{"formula": "PbZn₄S₄Te", "sg": "R3m", "xc": "hybrid DFT (HSE06)", "enthalpy of formation [eV atom⁻¹]": -0.7}
{"formula": "Ga₃GeSe₂", "sg": "Immm", "xc": "optB86b-vdW", "remark": "doubtful: it includes the strain energy of another functional's geometry", "enthalpy of formation [eV atom⁻¹]": -0.2}
{"formula": "Mg₂CdZnSeS₃", "sg": "Pm", "xc": "DFT (r2SCAN)", "enthalpy of formation [eV atom⁻¹]": -1.2}
{"formula": "Sr₂Pd₂SbAs", "sg": "C2/m", "xc": "optB88-vdW", "enthalpy of formation [eV atom⁻¹]": -0.9}
{"formula": "CsCl-type VRu", "xc": "hybrid DFT (HSE06)", "enthalpy of formation [eV atom⁻¹]": -0.3}
{"formula": "Ba₂SrWO₆", "sg": "I4/m", "xc": "DFT (r2SCAN)", "enthalpy of formation [eV atom⁻¹]": -3.0}
{"formula": "HgMn₃STe₃", "sg": "Amm2", "xc": "DFT (r2SCAN)", "remark": "not the ground state", "enthalpy of formation [eV atom⁻¹]": -0.5}
{"formula": "TaNi₆In", "sg": "P4/mmm", "xc": "DFT (PBEsol)", "enthalpy of formation [eV atom⁻¹]": -0.3}
{"formula": "TiPt₂S₆", "sg": "C2/m", "xc": "r2SCAN+D3(BJ)", "enthalpy of formation [eV atom⁻¹]": -0.8}
{"formula": "SrIn₂P₂", "sg": "R-3m", "xc": "hybrid DFT (HSE06)", "enthalpy of formation [eV atom⁻¹]": -0.7}
{"formula": "Cs₂LiGaCl₆", "sg": "P-3m1", "xc": "DFT (r2SCAN)", "enthalpy of formation [eV atom⁻¹]": -1.9}
{"formula": "BaEu₅Ca₂Mg₄", "sg": "I4/mmm", "xc": "DFT (r2SCAN)", "enthalpy of formation [eV atom⁻¹]": 0.0}
{"formula": "Y₂PtIn", "sg": "P4/mmm", "xc": "hybrid DFT (HSE06)", "remark": "doubtful: it includes the strain energy of another functional's geometry", "enthalpy of formation [eV atom⁻¹]": -1.0}
{"formula": "InBPAs", "sg": "Pmm2", "xc": "hybrid DFT (HSE06)", "remark": "doubtful: it includes the strain energy of another functional's geometry", "enthalpy of formation [eV atom⁻¹]": 0.1}
{"formula": "AuPbAsO₄", "sg": "P-1", "xc": "r2SCAN+rVV10", "enthalpy of formation [eV atom⁻¹]": -1.2}
{"formula": "VO₃", "sg": "R-3m", "xc": "DFT (PBEsol)", "remark": "doubtful", "enthalpy of formation [eV atom⁻¹]": -1.7}